{"formula": "Be2TeO", "sg": "P-4m2", "xc": "HSE06", "remark": "doubtful: it includes the strain energy of another functional's geometry", "energy of mixing from BeTe and BeO in the F-43m structure [meV/atom]": 751.6}
{"formula": "Be4TeO3", "sg": "P-43m", "xc": "rSCAN", "remark": "doubtful: it includes the strain energy of another functional's geometry", "energy of mixing from BeTe and BeO in the F-43m structure [meV/atom]": 784.8}
{"formula": "Be4Te3O", "sg": "P-43m", "xc": "WC", "remark": "doubtful: it includes the strain energy of another functional's geometry", "energy of mixing from BeTe and BeO in the F-43m structure [meV/atom]": 375.3}